First-principles data

Q: What does r2SCAN+rVV10 give for Li2Ag5Cd5 in C2/m, no. 12?
A: The calculated band gap Eg is 0.00 eV.

Q: What does r2SCAN, against HSE06's band edges give for interstitial Al in CuGaOS in P21/c?
A: The deepest defect energy level (above the VBM or below the CBM, whichever is closer) is 0.34 eV.

Task: estimate the r2SCAN result for K3TaTe2Se2 in Pnma.
Answer: calculated direct band gap 2.14 eV and calculated Eg^SOC 2.07 eV

Q: What does derived from HSE06, and from the study of doping limits (r2SCAN, against HSE06's band edges) give for Zn2BeO3 in Cmc21, no. 36?
A: The energy span from the hole-doping limit to the electron-doping limit is 4.10 eV.

Task: estimate the r2SCAN+rVV10 result for Sr2ZnAsP in Cmc21, no. 36.
Answer: hydrogenic acceptor ionization energy EA 29.9 meV, acceptor Bohr radius 14.1 Å, hydrogenic donor ionization energy ED 10.6 meV, orbit radius of a donor electron in the hydrogenic model 41.6 Å and total (electronic + ionic) dielectric constant ε0 for screening of a point charge 16.3

Task: estimate the r2SCAN result for FeCoSi in P-3m1.
Answer: D_calc 7.41 g cm⁻³, energy relative to competing phases 38 meV per atom, cohesive energy Ec 5.04 eV per atom and D(EF) 0.21 per eV per atom

Q: What does r2SCAN give for TlSc4Se3 in P63/mmc, no. 194?
A: The net spin moment is 0.00 μB per atom.

Q: What does r2SCAN+rVV10 give for K2AuZn in R3m?
A: The net spin moment is 0.00 μB per atom.

Task: estimate the r2SCAN result for Ta5Mo4Fe(11-20) in R-3m, no. 166.
Answer: work function 4.63 eV

Task: estimate the HSEsol result for a neutral O monovacancy (V_{O}) in Na2SiO3 in Cmc21, no. 36.
Answer: change in total cell magnetization due to one vacancy 0.00 μB

Q: What does the study of doping limits (r2SCAN, against HSE06's band edges) give for BaMg2N2 in P-3m1, no. 164?
A: The depth of the n-type pinning level below the bottom of the conduction band is -0.10 eV.

Task: estimate the the study of adsorption in HSE06 (starting from r2SCAN+rVV10's structures) result for K2GeBr4Cl2(101) in I4/mmm, no. 139.
Answer: CO adsorption energy (HSE06) -0.12 eV

Q: What does r2SCAN, against HSE06's band edges give for interstitial C in Ga4GeSb2Se in I-42m?
A: The donor CTL below the CB minimum is 0.38 eV and the deepest defect energy level (above the VBM or below the CBM, whichever is closer) is 0.28 eV.

Task: estimate the r2SCAN result for Sr24Ca7PdO32 in R3m, no. 160.
Answer: max. atomic moment 1.12 μB, saturation magnetisation μ_0M_s 0.00 T and min(E_non-FM) − EFM -3 meV per magnetic atom

Q: What does r2SCAN give for CaAgZn(11-2) in C2/m, no. 12?
A: The surface energy is 0.78 J/m².

Q: What does HSE06+D3 give for Pb18TiGeO22 in I4?
A: The calculated Eg^SOC is 2.46 eV, the D_calc is 9.41 g cm⁻³ and the energy relative to competing phases is 59 meV per atom.

Task: estimate the r2SCAN result for Zr2TaB6 in P6/mmm, no. 191.
Answer: elongation of the Wulff polyhedron 1.07, flatness of the minimum-surface-energy crystal shape 1, fraction of the Wulff shape covered by the predominant {hkl} family 78 %, weighted surface energy of the Wulff shape 2.538 J/m², formation energy of a 5 nm nanoparticle -0.742 eV per atom and sphericity of the Wulff shape 0.93

Task: estimate the vdW-DF-cx result for the (010) surface of LaTe3 in Cmcm.
Answer: surface energy 0.20 J/m²

Q: What does r2SCAN give for AlTa2O6 in Cmmm, no. 65?
A: The modulus of rigidity (G) is 128 GPa and the Young's modulus E is 328 GPa.

Q: What does r2SCAN+rVV10 give for Hg8Cd3VTe12 in P1?
A: The max. atomic moment is 2.45 μB, the saturation magnetisation μ_0M_s is 0.00 T and the min(E_non-FM) − EFM is -5 meV per magnetic atom.

Task: estimate the r2SCAN result for YBi3O6 in P1 (no spin).
Answer: cell volume per atom 17.4 Å³/atom

Q: What does rev-vdW-DF2 give for Bi4As2Se3 in P-3m1, no. 164?
A: The calculated band gap Eg is 0.09 eV.

Task: estimate the r2SCAN result for Ti5TaC3(13-1) in C2/m, no. 12.
Answer: surface energy 2.10 J/m²

Q: What does r2SCAN+rVV10 give for the (10-12) surface of Bi3OTe3 in P63/m?
A: The work function is 4.17 eV.